Simulation summary

| Formula | Space group | Case | Theory | Average volume per atom [Å3/atom] |
|---|---|---|---|---|
| Ta₇Co₆ μ phase | - | at 3 GPa | EAM (force field) | 14.3 |
| trigonal Ga₂TeS | #156 | P3m1 order with 17% unlike pairs | MACE-MPA-0+D3(BJ) (machine-learned potential) | 25.5 |
| trigonal TiSn₃S₅Te₃ | #156 | - | rev-vdW-DF2 | 25.4 |
| YScAl4 | Pmma | - | GGA-PBEsol | 18.8 |